DD-PBE0 on HSE06 geometries predicts that Li on Al's site next to Zn on Al's site in wurtzite AlN (space group P63mc) (charge -1, spin 1, about Cs symmetry, nucleus: Zn with 4 N at 1.98 to 2.04 Å, part of the defect, 3.16 Å from the atom with the most spin) (remark: the isotropic part lacks core polarization) has an isotropic hyperfine coupling constant of ⁶⁷Zn of -11.6 MHz and an axial hyperfine parameter b(⁶⁷Zn) (where A∥ = a + 2b) of -1.78 MHz. r2SCAN on HSE06 geometries predicts that the C–Zn complex (C<sub>O</sub>–Zn<sub>Al</sub>) in α-aluminum oxide (space group R-3c, #167) (charge -1, spin 1, about C1 symmetry, nucleus: Zn with 4 O at 1.95 to 2.16 Å and 1 C at 2.14 Å, part of the defect, 2.14 Å from the atom with the most spin) (remark: the isotropic part lacks core polarization) has an isotropic hyperfine coupling constant of ⁶⁷Zn of 29.1 MHz and an axial hyperfine parameter b(⁶⁷Zn) (where A∥ = a + 2b) of 5.36 MHz.